First-principles data

## LiTiV2O6 (Cm, monoclinic)
PBEsol results
lattice constant a: 12.37 angstrom
unit cell dimension b: 2.928 angstrom
c-axis length: 5.850 angstrom
mass density: 4.081 g/cm³
mean NN distance: 1.928 angstrom
β (conventional cell): 104.0 degrees

## selenium (P3121, trigonal), under uniaxial strain of +2% in the [11-20] direction
PBE+D3(BJ) results
lattice constant a: 4.063 angstrom
c-axis length: 5.115 angstrom
mass density: 5.312 g/cm³
mean NN distance: 2.439 angstrom
minimum first-shell distance around Se: 2.439 angstrom
d_max from Se to its first coordination shell: 2.444 angstrom
measured: unstrained Se (hexagonal (metallic), P3121): density = 4.79 g/cm³; unstrained Se (trigonal (A8), P3121): a = 4.364, c = 4.959 Å

## CrNi4Tl (P3m1, trigonal)
PBE results
lattice constant a: 4.831 angstrom
c-axis length: 7.829 angstrom

## In5GaNAs5 (Cm, monoclinic), under uniaxial strain of +0.75% in the [001] direction
PBEsol results
lattice constant a: 15.25 angstrom
unit cell dimension b: 4.127 angstrom
c-axis length: 9.811 angstrom
mass density: 5.767 g/cm³
mean NN distance: 2.421 angstrom
minimum first-shell distance around N: 1.984 angstrom